First-principles data

ωB97M-V/SMD//B3LYP-D4 run on seventh transition state in the aqueous oxidation of the Si-Si bond of SiF3-SiF3 (a cluster model of silicon) by H2O2, 3 further explicit waters, etchant at 1 mol/L, multistep oxidation; at this point: 2 Si-O bonds form, Si-Si breaks, O-O breaks and H transfer finished: Si-Si Wiberg bond order (bond to the leaving group) = 0.53, central Si atomic charge (IAO) = 1.79 e, IAO charge q(Si) of the leaving atom = 1.56 e
ωB97M-V/SMD//B3LYP-D4 run on intermediate in the aqueous oxidation of the Si-Si bond of SiF3-SiH3 (a cluster model of silicon) by peracetic acid with HF, 3 further explicit waters, etchant at 1 mol/L, its parts already together, multistep oxidation; at this point: adduct finished: Si-Si Wiberg bond order (bond to the leaving group) = 0.87, central Si atomic charge (IAO) = 1.65 e, IAO charge q(Si) of the leaving atom = 0.29 e, WBI of the newly formed Si–O bond = 0.48
ωB97M-V/SMD//B3LYP-D4 run on second intermediate in the aqueous cleavage of the Si-Si bond of SiH2-Si on an edge of a ten-atom cage cut from silicon and capped with H, as on a (100) face (a cluster model of silicon) by HF, 3 further explicit waters, etchant at 1 mol/L, associative path; at this point: with the bond broken and a new group on the center finished: Si-Si Wiberg bond order (bond to the leaving group) = 0.36, central Si atomic charge (IAO) = 0.79 e, IAO charge q(Si) of the leaving atom = -0.34 e, WBI of the newly formed Si–F bond = 0.48
ωB97M-V/SMD//B3LYP-D4 run on second transition state in the aqueous oxidation of the Si-Si bond of SiH(OH)2-SiH3 (a cluster model of silicon) by peracetic acid with HF, 3 further explicit waters, etchant at 1 mol/L, its parts already together, multistep oxidation; at this point: H transfer finished: Si-Si Wiberg bond order (bond to the leaving group) = 0.91, central Si atomic charge (IAO) = 1.20 e, IAO charge q(Si) of the leaving atom = 0.29 e
ωB97M-V/SMD//B3LYP-D4 run on intermediate in the aqueous cleavage of the Si-Si bond of SiF3-SiH2F (a cluster model of silicon) by HF, 3 further explicit waters, etchant at 1 mol/L, associative path; at this point: adduct finished: Si-Si Wiberg bond order (bond to the leaving group) = 0.83, central Si atomic charge (IAO) = 1.64 e, IAO charge q(Si) of the leaving atom = 0.76 e, WBI of the newly formed Si–O bond = 0.34